According to DFT-r2SCAN, a Zn atom (with a share of the trapped electrons; neighbours O at 1.95, 1.96 and 2.10 Å; nearest metal In at 2.49 Å; 3.08 Å from the defect) at interstitial H (charge -1; as a hydroxyl; nearest metals Ga at 2.3 Å, Zn at 2.5 Å, Zn at 2.6 Å, In at 3.0 Å and Zn at 3.1 Å) in a-InGaZnO4 obtained at a quenching rate of 3 K ps⁻¹ (remark: such values missed their lab check; a learned potential made the glass; it may ionize in a larger cell; metals trap two of the electrons, and in HSE06 such forms are almost never as stable as charge +1) has a zinc-67 quadrupolar coupling C_Q of 21.3 MHz and an EFG asymmetry parameter η of 0.70.